## α-quartz GeO2 (space group P3121), neutral Ge vacancy
r²SCAN results
M_tot(with vacancy) − M_tot(pristine): 0.00 μB

## BiAsSe3 (space group R3m)
rev-vdW-DF2 results
atomic volume: 25.9 Å³ per atom

## Ti4C3 (space group C2/m)
r²SCAN results
crystal density: 4.68 g/cm^3
decomposition energy (negative if stable): 116 meV atom⁻¹
cohesive energy E_c: 6.76 eV/atom
D(E_F): 0.37 per eV per atom

## Ta2V3Mn (space group R-3m), (11-23) surface, spin-unpolarized
r²SCAN results
surface energy γ: 3.31 J/m^2

## CuCd2(PO4)2 (space group P21/c)
r²SCAN+U results
compression modulus: 107 GPa

## HfPtGe (space group Pnma)
GGA-PBEsol results
atomic volume: 16.5 Å³ per atom

## YZr4N5 (space group I4/m)
r²SCAN results
compression modulus: 243 GPa

## Bi3InTe4 (space group R-3m)
r²SCAN+rVV10 results
crystal density: 7.77 g/cm^3
decomposition energy (negative if stable): 32 meV atom⁻¹
cohesive energy E_c: 2.79 eV/atom
D(E_F): 0.55 per eV per atom